crystal	space group	system	functional	remark	Seebeck coefficient at 300 K (doping 1e+18 per cm³) [μV/K]	Seebeck coefficient at 300 K (doping 1e+19 per cm³) [μV/K]	Seebeck coefficient at 300 K (doping 1e+20 per cm³) [μV/K]	Seebeck coefficient at 300 K (doping 1e+21 per cm³) [μV/K]
Ca3Ti2O7	Cmc2_1	hole transport	HSE06+SOC	The holes are so heavy that they may hop rather than move in bands, which the calculation assumes	796	598	400	203